Calculated properties

Crystal & Space group & Functional & Hole polaron binding energy (Fröhlich model) [meV] & Large-polaron binding energy for electrons [meV] \\
\hline
Cu2CdGeSe3S & Cm & DFT (r2SCAN) & 9 & 3 \\
1:2 ordered perovskite Ba3MgNb2O9 & - & DFT (r2SCAN) & 272 & 188 \\
beta-Zr2N2S & - & DFT (r2SCAN) & 49 & 46 \\
ordered In0.75Al0.25N & Cm & DFT (r2SCAN) & 67 & 22 \\